Calculated properties

Task: estimate the r2SCAN+rVV10 result for C4H4B2N20 (No. 2).
Answer: energy separation between the two highest valence bands 0.03 eV

Task: estimate the r2SCAN+rVV10 result for CdLaRbCl6 (No. 163).
Answer: energy separation between the two highest valence bands 0.00 eV

Task: estimate the r2SCAN+rVV10 result for Zr2Rb3P5S18 (No. 9).
Answer: energy separation between the two highest valence bands 0.00 eV

Q: What does r2SCAN give for SnIr2Ta2Ge (No. 6)?
A: The energy separation between the two highest valence bands is 0.01 eV.

Q: What does r2SCAN give for GaPbRbF6 (No. 149)?
A: The energy separation between the two highest valence bands is 1.42 eV.

Task: estimate the r2SCAN result for Mo2Cs3O8H (No. 12).
Answer: energy separation between the two highest valence bands 0.00 eV

Q: What does r2SCAN+rVV10 give for CuSrSbTe3 (No. 11)?
A: The energy separation between the two highest valence bands is 0.30 eV.

Task: estimate the r2SCAN+rVV10 result for PtK2SeS (No. 44).
Answer: energy separation between the two highest valence bands 0.65 eV

Task: estimate the r2SCAN result for Ta2BaTl2O7 (No. 139).
Answer: energy separation between the two highest valence bands 0.00 eV

Q: What does r2SCAN+rVV10 give for MgNdCsTe3 (No. 63)?
A: The energy separation between the two highest valence bands is 0.00 eV.

Q: What does r2SCAN+rVV10 give for C2H3ClOS (No. 62)?
A: The energy separation between the two highest valence bands is 0.00 eV.

Task: estimate the r2SCAN+rVV10 result for Na3GaAs2 (Ibam).
Answer: energy separation between the two highest valence bands 0.00 eV

Q: What does r2SCAN give for K2GePoO6 (R3)?
A: The energy separation between the two highest valence bands is 0.01 eV.

Q: What does r2SCAN give for K2Pd(CN)4 (P21/c)?
A: The energy separation between the two highest valence bands is 0.00 eV.

Task: estimate the r2SCAN+rVV10 result for Ag2SrGeS4 (No. 31).
Answer: energy separation between the two highest valence bands 0.31 eV

Q: What does r2SCAN give for Pr4(SeO3)2(SeO4)F6 (C2/c)?
A: The energy separation between the two highest valence bands is 0.00 eV.

Task: estimate the r2SCAN result for SrTiO3 (R-3c).
Answer: energy separation between the two highest valence bands 0.00 eV

Task: estimate the r2SCAN+rVV10 result for C8H5F (No. 4).
Answer: energy separation between the two highest valence bands 0.00 eV

Q: What does r2SCAN+rVV10 give for C5H9O4PS (No. 33)?
A: The energy separation between the two highest valence bands is 0.00 eV.

Task: estimate the r2SCAN+rVV10 result for C3H7N3O5 (C2/c).
Answer: energy separation between the two highest valence bands 0.00 eV

Task: estimate the r2SCAN+rVV10 result for TaNa3Se2S2 (No. 42).
Answer: energy separation between the two highest valence bands 0.15 eV

Q: What does r2SCAN+rVV10 give for C9H13NO4 (No. 4)?
A: The energy separation between the two highest valence bands is 0.00 eV.

Task: estimate the r2SCAN+rVV10 result for ErK3Cl6 (No. 14).
Answer: energy separation between the two highest valence bands 0.00 eV

Q: What does r2SCAN+rVV10 give for ZrAg3Y3Te8 (No. 166)?
A: The energy separation between the two highest valence bands is 0.00 eV.